DFT results

CH3Cl* → CH3* + Cl* on the Al-terminated RuAl(100) surface | rev-vdW-DF2 | breaking C-Cl bond distance at the TS: 2.27 Å | magnitude of the TS imaginary frequency with the slab atoms held fixed: 295 1/cm | net QTAIM charge on the adsorbate in the transition state: -0.58 e | ZPE correction to Ea,fwd: -0.10 eV
CH3Cl_ads → CH3_ads + Cl_ads on silicon-terminated tetragonal WSi2(112) | rev-vdW-DF2 | breaking C-Cl bond distance at the TS: 2.29 Å | magnitude of the TS imaginary frequency with the slab atoms held fixed: 322 1/cm | net QTAIM charge on the adsorbate in the transition state: -0.35 e | ZPE correction to Ea,fwd: -0.07 eV
surface dissociation step CH3Cl* + * → CH3* + Cl* on N/Ti-terminated TiN(100) | rev-vdW-DF2 (remark: a structure isn't fully relaxed) | breaking C-Cl bond distance at the TS: 2.53 Å | magnitude of the TS imaginary frequency with the slab atoms held fixed: 232 1/cm | net QTAIM charge on the adsorbate in the transition state: -0.64 e | ZPE correction to Ea,fwd: -0.15 eV
CH3Cl* → CH3* + Cl* on the Al-terminated Al3Ti(110) surface | rev-vdW-DF2 | breaking C-Cl bond distance at the TS: 2.34 Å | magnitude of the TS imaginary frequency with the slab atoms held fixed: 352 1/cm | net QTAIM charge on the adsorbate in the transition state: -0.51 e | ZPE correction to Ea,fwd: -0.08 eV